[PBEsol] Na4Ag2Br3Cl3 (Amm2): static dielectric constant κ = 10.7